DFT results

Zr6TiN7 (R-3m) was studied in PET-OMat-S (machine-learned potential), where its cell volume per atom equals 11.8 Å^3/atom.
Within HSE06@PBE, a sheet of Bi$_3$SbS$_3$Te$_3$ is found to have a calculated energy band gap of 1.29 eV.
A sheet of Ge4SSeTe2 was studied in vdW-DF-cx, where its conduction band minimum below the vacuum level equals 3.66 eV.
Within PW91, NaCrSe2 (R-3m) (+2% biaxial strain in the (0001) plane) is found to have a calculated energy band gap of 0.73 eV.
Within PET-OMAD-S+D3(BJ) (machine-learned potential), ScIn4Al3N8 (Pm) is found to have an isotropic shear modulus μ (Hill approximation) of 60.19 GPa, a Young's modulus (Voigt–Reuss–Hill average) of 160.5 GPa, a polycrystalline Poisson's ratio ν (Hill average) of 0.333, a polycrystalline P-wave velocity of 6.603 km/s, a polycrystalline transverse sound velocity of 3.302 km/s and a θ$_D$ from elastic constants of 467.7 K.
B2 WMo (Pm-3m) was studied in RPBE, where its ΔH$_f$ equals -0.01 eV per atom.
Within MACE-MPA-0 (machine-learned potential), ordered Hf$_{0.5}$Zr$_{0.5}$O$_2$ (P$\bar{4}$m2, #115) is found to have a frequency of the lowest Γ-point optical mode (negative values denote imaginary frequencies) of 38.73 cm^-1.
CdZn$_3$SO$_3$ (Pm, #6) (biaxially strained by +1.5% in the (001) plane, cell otherwise fixed) was studied in PET-OMat-S (machine-learned potential), where its E$_{strain}$ equals 3.597 meV atom⁻¹ and its ⟨σ$_∥$⟩ (tension positive) equals 2.392 GPa.
A sheet of PTeAsSe$_2$ was studied in rev-vdW-DF2 (remark: doubtful), where its conduction band minimum below the vacuum level equals 4.78 eV.
Within GGA-PBE, ordered In$_{0.5}$Al$_{0.5}$N (P3m1, #156) is found to have a cell volume per atom of 13.3 Å^3/atom.
ordered CrSe$_{0.5}$Te$_{0.5}$ (Pmn2$_1$, #31) was studied in LDA, where its density of states N(E) averaged over approximately E$_F$ ± 0.2 eV equals 0.680 states/eV per atom and its maximum atom-resolved spin moment equals 3.651 Bohr magnetons.
LaYSe$_3$ (P3m1, #156) was studied in MACE-MPA-0 (machine-learned potential) (remark: without LO-TO splitting), where its highest Γ-point phonon frequency equals 186 cm^-1.
Within r2SCAN+SOC, Sr$_2$NbTiO$_6$ (P4/mmm, #123) is found to have a density of states N(E) averaged over approximately E$_F$ ± 0.2 eV of 0.207 states/eV per atom.
Within SevenNet-l3i5 (machine-learned potential), YGaO$_3$ (C2/m, #12) is found to have a ΔH$_f$ of -2.57 eV per atom.
ordered Ga$_{0.5}$In$_{0.5}$N (Cm, #8) was studied in PBEsol+D3(BJ) (remark: doubtful: it includes the strain energy of another functional's geometry), where its ΔH$_f$ equals -0.28 eV per atom.
Within PET-OMat-S (machine-learned potential), antiperovskite La$_3$AlC is found to have a cell volume per atom of 28.1 Å^3/atom.
Within r²SCAN, ordered Mg$_{0.75}$Cd$_{0.125}$Zn$_{0.125}$O (P2/m, #10) (biaxially strained by +1.5% in the (010) plane, cell otherwise fixed) is found to have a calculated lowest direct bandgap of 3.263 eV.
LiAlO2 (R3m) was studied in GGA-PBE, where its E − E(P3m1) equals -147.6 meV atom⁻¹.
Within r²SCAN, ScIn$_2$GaO$_6$ (R3, #146) ((0001)-plane biaxial strain: +2%) is found to have an average electron effective mass of 0.27 m_e.
Cu$_4$Al$_3$ (C2/m, #12) ((001)-plane biaxial strain: +2%) was studied in r²SCAN, where its cell volume per atom equals 12.9 Å^3/atom.
Ti3C2Al (P63/mmc) was studied in r²SCAN, where its mass density equals 4.243 g/cm3, its average nearest-neighbor distance ⟨d$_{NN}$⟩ equals 2.232 Å, its unit-cell edge length a equals 3.072 Å, its unit cell dimension c equals 18.63 Å and its mean distance between the aluminum site and the 12 closest atoms equals 2.983 Å. As measured, it has a density of 4.2 g/cm³ (312 MAX phase) and a = 3.075 Å (312 MAX phase).
Within GGA-PBEsol, Na$_3$WN$_3$ (Cc, #9) ((010)-plane biaxial strain: +1%) is found to have a calculated lowest direct bandgap of 1.670 eV.
Within PBE0@PBE, PbBi$_2$SnO$_6$ (R32, #155) (at 2.5 GPa) is found to have a calculated lowest direct bandgap of 2.315 eV.
LiFeSbO$_4$ (Pnma, #62) was studied in GGA-PBEsol (remark: not the ground state), where its ΔH$_f$ equals -1.36 eV per atom.
Within GGA-PBEsol, Th$_2$FeS$_5$ (C2/c, #15) (ISPIN = 1) is found to have a unit-cell edge length a of 16.65 Å, a length of lattice vector b of 5.513 Å, a unit cell dimension c of 7.010 Å, a mass density of 7.076 g/cm3 and an average nearest-neighbor distance ⟨d$_{NN}$⟩ of 2.494 Å.
Within GGA-PBE, TlO$_4$Cl (F$\bar{4}$3m, #216) is found to have a calculated energy band gap of 4.56 eV.
Si$_6$GeSn$_5$ (Cm, #8) (applied [010]–[001] shear of +6.75%) was studied in LDA, where its E$_{strain}$ equals 9.523 meV atom⁻¹ and its σ$_{shear}$ equals 1.715 GPa.
MnGeS$_2$ (C2/m, #12) was studied in LDA, where its net magnetization equals 0.00 Bohr magnetons per atom.
CsLaBi (I4/mmm, #139) was studied in MACE-MPA-0 (machine-learned potential), where its bulk modulus K equals 18 GPa.
In2GaAlO6 (P-6m2) (+2.4% uniaxial strain along [0001]) was studied in GGA-PBEsol, where its average electron effective mass equals 0.23 m_e.
Within GGA-PBEsol, CaGa$_2$Al$_2$ (C2/m, #12) (remark: doubtful) is found to have a density of states N(E) averaged over approximately E$_F$ ± 0.2 eV of 0.242 states/eV per atom.
K$_2$Ni$_5$Sn$_3$ (I4/mmm, #139) was studied in GGA-PBE, where its maximum atom-resolved spin moment equals 0.000 Bohr magnetons.